Calculated properties

| Compound | Symmetry | Functional | Remark | Result |
|---|---|---|---|---|
| tetragonal Ca2InSn | No. 123 | DFT (r2SCAN) | doubtful | mean Fermi velocity 7.361 10⁵ m/s |
| tetragonal Ca3AsIBr2 | No. 123 | B1WC | - | calculated band gap 2.2 eV |